In2Al5As4Sb3 (Cm), neutral As antisite on the Al site (As_Al) (site 4 of 5), 42-site supercell / rMS-RPBEl / total spin moment per cell 0.001 μB / maximum local spin moment 0.000 μB